Q: What does DFT-r2SCAN give for a zinc substitutional on gallium (Zn(Ga)) in a sheet of GaBNP (1 in every 8 substituted) (remark: doubtful)?
A: The work function Φ is 5.61 eV.